| formula | symmetry | system | theory | average DOS within approximately ±0.4 eV of the Fermi level [states/eV per atom] |
|---|---|---|---|---|
| Sr$_{2}$Pt$_{4}$Al$_{3}$Si | C222 | lead incorporated on the aluminum sublattice (PbAl) (4-fold site), 1 in 9 | r2SCAN-L | 0.453 |
| Ru$_{6}$IrAg | P4/mmm | - | DFT-r2SCAN | 1.133 |